First-principles data

| formula | space group | case | measured | theory | result |
|---|---|---|---|---|---|
| lithium oxide | P4$_{2}$/mnm, no. 136 | (001) biaxial strain, ε = +1% | - | TASK | computed smallest direct gap 5.559 eV |
| GaAs | P42/mnm | - | GaAs (zincblende, F-43m): band gap 1.43 eV | evGW0@r2SCAN | computed smallest direct gap 1.586 eV |
| In3GaS3Se3 | R3 | -1% biaxial strain in the (0001) plane | - | HSE12 | computed smallest direct gap 0.752 eV; energy relative to the unstrained cell 2.352 meV/atom; mean in-plane stress, positive in tension -1.668 GPa |
| Li$_{2}$O$_{4}$PTl | I$\bar{4}$2m, no. 121 | [100] axis strained uniaxially by -1.5% | - | DSH | computed smallest direct gap 5.708 eV |
| sulvanite copper niobium sulfide | - | - | - | DD-r2SCANH | computed smallest direct gap 3.416 eV |
| CuGa$_{3}$P$_{2}$S$_{2}$ | P$\bar{4}$m2, no. 115 | - | - | AK13 | computed smallest direct gap 1.468 eV |
| Al$_{2}$As$_{3}$B | Imm2, no. 44 | - | - | DFT-r2SCAN | computed smallest direct gap 1.419 eV |
| Lu2C3N6 | R-3c | -0.8% uniaxial strain along [1-100] | - | RS-DDH | computed smallest direct gap 6.426 eV |
| CuGeS$_{4}$Tl | I$\bar{4}$, no. 82 | - | - | DFT-HSE06 | computed smallest direct gap 1.554 eV |
| ordered SbSeBr$_{0.25}$Cl$_{0.75}$ | P3m1, no. 156 | [1$\bar{1}$00] axis strained uniaxially by -3.6% | - | HSE06+D3(BJ) | computed smallest direct gap 1.519 eV |
| BiBr$_{6}$CsNa$_{2}$ | R3, no. 146 | (0001) biaxial strain, ε = +2.4% | - | r2SCAN+D4 | computed smallest direct gap 3.977 eV |
| ordered SnW$_{0.5}$Mo$_{0.5}$S$_{4}$ | P3m1, no. 156 | - | - | DFT-HSE06 | computed smallest direct gap 1.284 eV |
| sodium bismuth titanate | Imm2, no. 44 | - | Na0.5Bi0.5TiO3 (alloy, R3c): optical gap 3.03 eV (ceramic, UV-visible) | sX-LDA | computed smallest direct gap 3.939 eV |
| MgO$_{6}$Sr$_{2}$Te | C2/m, no. 12 | - | - | DFT-HSE06 | computed smallest direct gap 4.516 eV |
| ordered Cs$_{0.5}$K$_{0.5}$HBr$_{2}$ | I422, no. 97 | cell parameters taken from CsKH$_{2}$Cl$_{4}$ | - | DFT-HSE06 | computed smallest direct gap 5.726 eV |
| MgGa2SiN4 | I-42m | +3% biaxial strain in the (001) plane | - | DFT-HSE06 | computed smallest direct gap 4.041 eV |
| InNaSe$_{2}$ | C2, no. 5 | - | - | DFT-HSE06 | computed smallest direct gap 1.892 eV |
| tetragonal Cs2AlCl5 | I4mm, #107 | - | - | DD-r2SCANH | computed smallest direct gap 7.867 eV |
| As$_{4}$Sn$_{3}$ | P$\bar{4}$3m, no. 215 | - | - | rev-vdW-DF2 | computed smallest direct gap 0.627 eV |
| AlCuI$_{4}$ | I$\bar{4}$, no. 82 | - | - | DFT-r2SCAN | computed smallest direct gap 3.058 eV |
| AuSbSe$_{2}$ | R$\bar{3}$m, no. 166 | - | - | M05 | computed smallest direct gap 3.007 eV |
| GeCu2O4 | C2/c | - | - | mBEEF | computed smallest direct gap 1.752 eV |
| B8 barium oxide | - | - | BaO (NaCl type, Fm-3m): smallest direct gap 3.98 eV (single crystal, 2 K, direct gap at X point) | WC | computed smallest direct gap 2.478 eV |
| HgPb$_{4}$STe$_{4}$ | R3m, no. 160 | - | - | DFT-PBEsol | computed smallest direct gap 0.530 eV |